Calculated properties

amorphous InZnO_x (In/Zn = 1/5), O atom (bonded to 4 Zn; 3.06 Å from the defect) at an O vacancy with one H 4.0 Å away (charge -1; as H on metal; the missing O was bonded to 4 Zn; the metals nearest to the vacant site are In at 1.9 Å, Zn at 2.0 Å, Zn at 2.0 Å, Zn at 2.0 Å and In at 3.2 Å) by r²SCAN (remark: such values missed their lab check; a learned potential made the glass; it may ionize in a larger cell; metals trap two of the electrons, and in HSE06 such forms are almost never as stable as charge +1) => ¹⁷O quadrupole coupling constant (C_Q) -2.90 MHz, asymmetry parameter of the nuclear quadrupole interaction 0.71
an O vacancy with added H near the interface of amorphous HfO2 on amorphous InGaZnO4, 6.3 Å into the amorphous InGaZnO4 from interface 1 by r²SCAN (remark: one site in one model; the passivant doesn't stay bonded at the defect; its depth differs with its charge; not checked against measurements) => energy released on binding a free H atom, with the defect in charge state +1 both before and after 3.70 eV
amorphous In-Ga-Zn oxide (In:Ga:Zn = 2:3:1), O atom (bonded to 2 Ga and 1 Zn; 3.65 Å from the defect) at interstitial H (charge +1; as a hydroxyl; nearest metals Zn at 2.3 Å, Ga at 2.6 Å, In at 2.6 Å, In at 2.7 Å and Ga at 2.9 Å) by r²SCAN (remark: such values missed their lab check; a learned potential made the glass; the sign means little, as η is near 1) => ¹⁷O quadrupole coupling constant (C_Q) 4.40 MHz, asymmetry parameter of the nuclear quadrupole interaction 1
gallium nitride, Al–vacancy defect pair (Al$_\text{Ga}$–V$_\text{Ga}$), overall spin moment 3 μB when the defect charge is 0, 2 μB when it is -1 by r²SCAN (remark: the spin is unsure; such values missed their lab check) => reorganization energy in charge state 0, from the optimized geometry of charge state -1 0.38 eV, Huang–Rhys factor S for relaxation in charge state 0 from the geometry of charge state -1 9.0, effective mode energy in charge state 0, one-dimensional 0/-1 configuration coordinate 32 meV, reorganization energy in charge state -1, from the optimized geometry of charge state 0 0.37 eV, Huang–Rhys factor S for relaxation in charge state -1 from the geometry of charge state 0 7.8, effective mode energy in charge state -1, one-dimensional 0/-1 configuration coordinate 36 meV
niobium disilicide (space group P6$_{2}$22), C interstitial migration, highest TS for 2D diffusion in the (001) plane, C coordination: 2 Si + 1 Nb by r²SCAN => d$_{min}$(C-Si) 1.77 Å, d$_{min}$(C-Nb) 2.24 Å, distance between the C atom and the closest Si site of the perfect lattice 1.32 Å, C jump distance 1.99 Å
aqueous cleavage of the Si-O bond of Si(OH)3-OAs(OH)2 (a cluster model of arsenic-doped oxide) by H3PO4 with H3O⁺, associative route in 1 M pre-associated etchant with 3 extra explicit solvent waters, an alternative to the lowest-lying route located by r²SCAN-D4/SMD//B3LYP-D4 (remark: this method missed its lab check; a structure keeps a stray imaginary mode) => largest free energy barrier at 25 °C measured from the reactants or any preceding minimum 55.9 kJ/mol
rock salt Al0.75Sc0.25N with Mg on 8.33% of the cation sites and Hf on 8.33% of the cation sites, stress-free, one quasi-random Al28Sc12Hf4Mg4N48 cell by GGA-PBEsol (remark: not checked against measurements) => a-axis lattice parameter 4.244 Å
(Be, Sn)-codoped AlN in the rocksalt structure (4.17% and 4.17% of cation sites, respectively), stress-free, Al$_{44}$Be$_{2}$Sn$_{2}$N$_{48}$ SQS supercell, one configuration by r²SCAN+rVV10 => average Bader charge of Al 2.54 e, average Bader charge of Sn 2.31 e, average Bader charge of Be 1.74 e, average Bader charge of N -2.50 e
an O vacancy near the interface of amorphous SiO2 on β-Ga2O3(-201), 1.7 Å into the β-Ga2O3 from interface 2, at a site bonded to 3 Ga by HSE (remark: one site in one model) => net spin magnetic moment in charge state 0 0.00 μ_B, minimum Ga–Ga distance across the vacancy (q = 0) 2.56 Å
hexagonal La2O3 (space group P-3m1), Co on La's site, charge +3, spin 5/2, about Cs symmetry, nucleus: La with 6 O at 2.33 to 2.63 Å, 3.56 Å from the atom with the most spin by DD-PBE0 on HSE06 geometries (remark: hardly checked against measurements for such a metal; a lower, rearranged state exists; the isotropic part lacks core polarization) => ¹³⁹La isotropic hyperfine coupling constant 2.63 MHz, b(¹³⁹La) (A∥ = a$_{iso}$ + 2b) 1.43 MHz
rutile SnO2 (space group P42/mnm), Ir on Sn's site, in its lowest form at each charge by DD-r²SCAN (remark: not checked against measurements) => V$_{rel}$ (q = 0) -3.6 Å³
V_O at the 180° (010) DW in polar o-phase HfO$_{2}$ (Pca2_1), with the tetragonal pattern kept and the polar layers in register, at -1% biaxial strain across the polar axis, charge 0, defect at (0.25, 0.25, 0.25) of the non-polar parent's cell, 4-fold O site, one defect per 53 Å² of wall, wall moving with oxygen staying in its cation tetrahedron by PBEsol on r²SCAN+rVV10 geometries (remark: not checked against measurements) => domain-wall step barrier through the defect, easier direction 0.147 eV, E$_{b}$ (wall step through the defect, harder direction) 0.247 eV, ΔE$_{barrier}$ for the DW to pass the defect, overall, easier direction 0.268 eV, overall DW propagation barrier across the defect site (harder direction) 0.268 eV, barrier to domain-wall motion in the defect-free reference, same wall area 0.182 eV